A germanium atom occupying a silicon lattice site (Ge_Si) (4-fold site) in Sr2MgAu4Si3 (space group #115) (1 in 12) was studied in r2SCAN meta-GGA, where its DOS near EF (about ±0.4 eV) equals 0.367 states/eV per atom.
Within r2SCAN meta-GGA, a neutral Li interstitial in CeC3O6H3 (space group R3m) (26-atom cell) is found to have a DOS near EF (about ±0.4 eV) of 0.224 states/eV per atom, a spin polarization around the Fermi energy of 85.95 %, a net spin magnetic moment per cell of 3 μB and a highest spin magnetic moment among all atomic sites of 1.092 μB.